DFT results

Calculations on Ba3Sr3Bi2N2 (P63/mmc) with r²SCAN+rVV10 yield a bulk elastic modulus of 39 GPa.

With DFT (r2SCAN), we obtain for Sr$_4$Cd$_3$Tl (I4/mmm) a signed spin polarisation of the current (majority +, minority −) of 0.00 %, a minimum plasma frequency over all directions of 3.94 eV, a ħω_p (largest principal component) of 3.97 eV, a ρ × λ of 20.0 10⁻¹⁶ Ω m², a best-axis ρλ product of 19.3 10⁻¹⁶ Ω m² and a ρ$_{0λ}$ along the worst transport axis of 21.7 10⁻¹⁶ Ω m².

Calculations on Tm$_5$Hg$_2$Te$_2$ (Cmce) with Meep, on r²SCAN yield a wire-grid PER at 365 nm of 16.8 dB and a 365 nm transmittance as a wire-grid polarizer of 68 %.

With Eliashberg theory (on r²SCAN's linear response, with PBEsol's spin-orbit correction), we obtain for Ti$_4$TaC$_4$ (I4/m) a ξ$_0$ (clean limit, r2SCAN + any SOC correction) of 239 nm, a r2SCAN λ⟨ω²⟩ with spin-orbit correction where applied of 1121 meV² and an Allen-Dynes logarithmic average frequency ω$_{ln}$ (r2SCAN, any SOC correction included) of 32.6 meV.

Calculations on a (100)-oriented surface of beta-wolfram with DFT (r2SCAN) yield a work function Φ of 4.57 eV. In the lab, W (Im-3m) shows a work function of 4.4 eV (single crystal, (100) face, Richardson).

Calculations on YTeSe (C2/m) with r²SCAN+rVV10 yield a crystal density of 5.33 g/cm³, an energy above the convex hull of competing phases of 70 meV/atom and an E$_{coh}$ of 4.81 eV per atom.

Calculations on triclinic CaSi$_2$O$_5$ with Boltzmann equation in r²SCAN yield a fractional contribution of intermode tunnelling to κ$_{ph}$ at T = 300 K from the phonon Boltzmann equation in r2SCAN of 11.00 %, a κ$_L$ anisotropy (max/min) at 300 K from the r²SCAN phonon BTE of 2.10, a r2SCAN BTE phonon thermal conductivity κ$_{ph}$ in the direction of poorest heat conduction at 300 K of 4.20 W/m·K, a mean relative phonon linewidth at 300 K (BTE, r2SCAN) of 1.30 % and a lattice thermal conductivity (κ$_{xx}$ + κ$_{yy}$ + κ$_{zz}$)/3 at 300 K in r2SCAN of 6.7 W/m·K.

Calculations on NiSb$_2$O$_4$ (P4$_2$/mbc) with harmonic phonons (r²SCAN+U+rVV10, with PBEsol+U's Born charges) yield a softest zone-centre optic mode frequency (r²SCAN+U, negative when imaginary) of 51 1/cm, a highest zone-centre mode frequency from r²SCAN+U, neglecting LO–TO splitting of 746 1/cm, a wavenumber of the softest cell-doubling mode from r²SCAN+U (negative when imaginary) of 25 1/cm, a frequency of the most unstable phonon mode from r²SCAN+U (negative, or 0 if all modes are stable) of 0 1/cm, a highest lattice vibrational frequency from r2SCAN with a Hubbard U correction of 746 1/cm and an average phonon frequency (r2SCAN+U) of 325 1/cm.